Calculated properties

Formula  Functional  Remark  log10 hole carrier concentration (cm-3)  log₁₀ of the solubility C_sol in cm⁻³  Dopant supersaturation [eV]
aluminum-doped 4H-SiC with a doping concentration of 10^17.8 cm⁻³, grown at 1550 °C, an anion share of 1 and a hydrogen pressure of 10^−1 bar  Ours   (r2SCAN)  hydrogen from H2 or its compound with the anion, whichever gives it the lower chemical potential  17.31  20.00  -1.41